Task: estimate the DFT-HSE06 result for CdGeN2 [I-42d].
Answer: computed bandgap energy 2.04 eV

Q: What does PBEsol0 give for CsRbCd2P2 [P4mm]?
A: The computed bandgap energy is 1.74 eV.

Q: What does MS-PBEl give for niobium indium carbide MAX phase [P63/mmc, No. 194]?
A: The computed bandgap energy is 0.00 eV.
Measurements on it find a band gap of 0 eV (a metal, no gap).

Task: estimate the DFT-r2SCAN result for ScAlN2 [I41/amd, No. 141].
Answer: computed bandgap energy 1.35 eV

Task: estimate the optB88-vdW result for c-boron nitride.
Answer: computed bandgap energy 4.69 eV
In the lab, it shows a band gap of 6.4 eV (zincblende, 300 K).

Task: estimate the HISS result for chalcopyrite cadmium germanium phosphide.
Answer: computed bandgap energy 2.25 eV
In the lab, it shows a band gap of 1.72 eV (chalcopyrite, 300 K, direct, undoped).

Task: estimate the DFT-HSE06 result for Hf2Rh [I4/mcm].
Answer: computed bandgap energy 0.00 eV
Experimentally, Hf2Rh (Ti2Ni type, Fd-3m) has a band gap of 0 eV (a metal, no gap).

Task: estimate the DFT-HSE06 result for NaHTe [P21/m, No. 11].
Answer: computed bandgap energy 2.95 eV

Task: estimate the DFT-HSE06 result for PtAg2Cu [Cmmm, No. 65] (at the lattice parameters of PtPd2Cu).
Answer: computed bandgap energy 0.00 eV

Task: estimate the DFT-HSE06 result for NaAg3ZrSe4 [P-43m] (+2% biaxial strain in the (111) plane, other dimensions held).
Answer: computed bandgap energy 2.12 eV

Q: What does DFT (LDA) give for HfSn4S6Se4 [P3m1] (+1.5% biaxial strain in the (0001) plane, other dimensions held)?
A: The computed bandgap energy is 0.40 eV.

Q: What does DFT-HSE06 give for In3Ga2P4Sb [R3m, No. 160]?
A: The computed bandgap energy is 0.00 eV.

Task: estimate the DFT-PBEsol result for Ga3AlAs3Sb [R3m].
Answer: computed bandgap energy 0.00 eV

Q: What does DFT-HSE06 give for Na2AsInTe4 [P2/m, No. 10]?
A: The computed bandgap energy is 0.62 eV.

Q: What does r²SCAN0 give for NaY2AgSe4 [P2/m] (-1% uniaxial strain along [010])?
A: The computed bandgap energy is 3.44 eV.

Q: What does DFT-HSE06 give for Sr2RuAgN [P4/mmm, No. 123]?
A: The computed bandgap energy is 0.00 eV.